First-principles data

Compound, Theory, Remark, "log10 k_fwd (s⁻¹ per site, unit coverages) at 200 °C", "log10 k_fwd (s⁻¹ per site, unit coverages) at 300 °C", "log10 k_fwd (s⁻¹ per site, unit coverages) at 400 °C", "log10 of the reverse rate constant in s⁻¹ at 300 °C, per site at unit coverages"
CH3OH + I → CH3O + HI reaction with all species adsorbed on Mo(111), harmonic transition-state theory on rev-vdW-DF2, this method missed its lab check on barriers, 0.5, 2.7, 4.3, 13.1